Simulation summary

Calculations on ZrPd2Cd (Fm-3m) with r2SCAN yield a closest Pd–Cd contact distance of 2.84 Å and a closest Zr–Pd contact distance of 2.84 Å.

With r2SCAN, we obtain for BaAu4Bi (F-43m) a shortest Au–Au distance of 2.90 Å, a closest Au–Bi contact distance of 3.41 Å and a closest Ba–Au contact distance of 3.41 Å.

With r2SCAN+rVV10, we obtain for Ba6IrP2I3 (C2/m) a closest Ba–Ir contact distance of 3.07 Å, a closest Ba–P contact distance of 3.17 Å and a closest Ba–I contact distance of 3.64 Å.

Calculations on C13H14N4O4 (P-1) with r2SCAN+rVV10 yield a shortest C–C distance of 1.38 Å.

Calculations on LaScMgGe2 (I-4m2) with r2SCAN yield a shortest Ge–Ge distance of 2.63 Å, a closest Mg–Ge contact distance of 2.75 Å, a closest Sc–Ge contact distance of 2.75 Å and a closest La–Ge contact distance of 3.37 Å.

With r2SCAN+rVV10, we obtain for C6H15Cl3N3P3 (P-1) a closest C–H contact distance of 1.09 Å, a closest C–N contact distance of 1.49 Å, a closest P–N contact distance of 1.68 Å and a closest P–Cl contact distance of 2.15 Å.

Calculations on Sr2InGe2 (P4/mbm) with r2SCAN yield a shortest Ge–Ge distance of 2.54 Å, a closest In–Ge contact distance of 3.01 Å and a closest Sr–Ge contact distance of 3.25 Å.

With r2SCAN+rVV10, we obtain for RhTe2S6 (C2/m) a closest Rh–S contact distance of 2.35 Å and a closest Te–S contact distance of 2.49 Å.

With r2SCAN+U, we obtain for LiTl2MnF6 (I4/mmm) a closest Mn–F contact distance of 1.87 Å, a closest Li–F contact distance of 1.98 Å and a closest Tl–F contact distance of 2.92 Å.

With r2SCAN, we obtain for HfZr2NiIr2Al3 (Amm2) a closest Ni–Al contact distance of 2.45 Å, a closest Ir–Al contact distance of 2.72 Å, a closest Hf–Ir contact distance of 2.75 Å and a closest Zr–Ir contact distance of 2.77 Å.

With r2SCAN, we obtain for YRuZn4 (F-43m) a shortest Zn–Zn distance of 2.50 Å, a closest Ru–Zn contact distance of 2.97 Å and a closest Y–Zn contact distance of 2.98 Å.

With r2SCAN, we obtain for KOsO4 (I41/a) a closest Os–O contact distance of 1.74 Å and a closest K–O contact distance of 2.78 Å.

With r2SCAN, we obtain for BaIn(BO3)F2 (P63/m) a closest B–O contact distance of 1.37 Å, a closest In–O contact distance of 2.08 Å, a closest In–F contact distance of 2.11 Å and a closest Ba–F contact distance of 2.92 Å.

With r2SCAN, we obtain for W4Cr3 (I4/mmm) a shortest Cr–Cr distance of 2.63 Å and a closest W–Cr contact distance of 2.63 Å.

Calculations on Tl2WBr4Cl2 (C2/m) with r2SCAN+U+rVV10 yield a closest W–Cl contact distance of 2.37 Å, a closest W–Br contact distance of 2.53 Å and a closest Tl–Cl contact distance of 3.33 Å.

Calculations on Sr2Pd4InGa3 (P-4m2) with r2SCAN yield a closest Pd–Ga contact distance of 2.52 Å, a closest Pd–In contact distance of 2.68 Å and a closest Sr–Pd contact distance of 3.33 Å.